Simulation summary

[r²SCAN+rVV10] barium strontium gold antimonide (BaSrAuSb) in F-43m: mean Bader charge on barium atoms = 1.26 e, mean Bader charge on strontium atoms = 1.42 e, mean Bader charge on gold atoms = -1.06 e, mean Bader charge on antimony atoms = -1.62 e
[DFT (r2SCAN)] HfNb4Mo5 in P4/mmm: mean Bader charge on hafnium atoms = 1.06 e, mean Bader charge on niobium atoms = 0.56 e, mean Bader charge on molybdenum atoms = -0.66 e
[DFT (r2SCAN)] Ni-Ir compound Ni5Ir in Amm2: mean Bader charge on nickel atoms = 0.09 e, mean Bader charge on iridium atoms = -0.44 e
[DFT (r2SCAN)] Ba2ZnSi2 in C2/m: mean Bader charge on barium atoms = 1.15 e, mean Bader charge on zinc atoms = -0.21 e, mean Bader charge on silicon atoms = -1.05 e
[DFT (r2SCAN)] Ca-Ag-Sn compound Ca4Ag5Sn3 in Cm: mean Bader charge on calcium atoms = 1.40 e, mean Bader charge on silver atoms = -0.70 e, mean Bader charge on tin atoms = -0.70 e
[DFT (r2SCAN)] La-Mg-In compound La3Mg4In4 in Immm: mean Bader charge on lanthanum atoms = 1.32 e, mean Bader charge on magnesium atoms = 1.33 e, mean Bader charge on indium atoms = -2.31 e
[r²SCAN+rVV10] C15H16N2O2 in P-1: mean Bader charge on carbon atoms = 0.19 e, mean Bader charge on hydrogen atoms = 0.16 e, mean Bader charge on oxygen atoms = -1.29 e, mean Bader charge on nitrogen atoms = -1.37 e
[DFT (r2SCAN)] Ba-Pd-Cu compound BaPd2Cu3 in P6/mmm: mean Bader charge on barium atoms = 1.23 e, mean Bader charge on palladium atoms = -0.53 e, mean Bader charge on copper atoms = -0.05 e
[DFT (r2SCAN)] potassium sodium beryllium fluoride (KNaBe2F6) in C2/c: mean Bader charge on potassium atoms = 0.91 e, mean Bader charge on sodium atoms = 0.91 e, mean Bader charge on beryllium atoms = 1.78 e, mean Bader charge on fluorine atoms = -0.90 e
[DFT (r2SCAN)] Zr-Rh-Ir-Al compound Zr3Rh2IrAl3 in P-62m: mean Bader charge on zirconium atoms = 1.61 e, mean Bader charge on rhodium atoms = -2.66 e, mean Bader charge on iridium atoms = -3.88 e, mean Bader charge on aluminum atoms = 1.46 e
[r²SCAN+rVV10] C13H9MnNO5 in Imma: mean Bader charge on nitrogen atoms = -0.74 e, mean Bader charge on hydrogen atoms = 0.09 e, mean Bader charge on manganese atoms = 1.63 e, mean Bader charge on carbon atoms = 0.32 e, mean Bader charge on oxygen atoms = -1.18 e
[DFT (r2SCAN)] La2ScZrO in P4/mmm: mean Bader charge on lanthanum atoms = 0.69 e, mean Bader charge on scandium atoms = 0.98 e, mean Bader charge on zirconium atoms = -0.89 e, mean Bader charge on oxygen atoms = -1.47 e